First-principles data

the aqueous cleavage of the Hf-O bond of Hf(OH)3-OY(OH)2(H2O) (a cluster model of doped or mixed HfO2) by acid hydrolysis with H3O⁺ (3 further explicit waters, etchant at 1 mol/L, hydrolysis) was studied in ωB97M-V/SMD//B3LYP-D4 (remark: this method missed its lab check; the change with temperature is unreliable; the metal has fewer neighbors than in many solids, so may react far more easily than its film; the metal may hold too few waters; ωB97M-V's barriers on metals are below measured ones; forms with a further bridge, which can be much lower, were left out), where its ΔG‡(80 °C, largest rise from reactants or any earlier minimum) equals 39.2 kJ mol⁻¹, its log10(k_Eyring/s⁻¹) per bond at 80 °C with 1 mol/L etchant equals 7.1, its ΔG‡(160 °C, largest rise from reactants or any earlier minimum) equals 38.9 kJ mol⁻¹ and its log10(k_Eyring/s⁻¹) per bond at 160 °C with 1 mol/L etchant equals 8.3. Within ωB97M-V/SMD//B3LYP-D4, the aqueous cleavage of the Si-O bond of Si(OH)-O at a corner of the cage Si4O6, whose other corners bear H (a cluster model of SiO2) by acid hydrolysis with H3O⁺ (3 further explicit waters, etchant at 1 mol/L, associative path) (remark: this method missed its lab check; the change with temperature is unreliable; probably too high, as the hydronium must stay beside the bond) is found to have a ΔG‡(80 °C, largest rise from reactants or any earlier minimum) of 78.8 kJ mol⁻¹, a log10(k_Eyring/s⁻¹) per bond at 80 °C with 1 mol/L etchant of 1.2, a ΔG‡(160 °C, largest rise from reactants or any earlier minimum) of 94.6 kJ mol⁻¹ and a log10(k_Eyring/s⁻¹) per bond at 160 °C with 1 mol/L etchant of 1.6.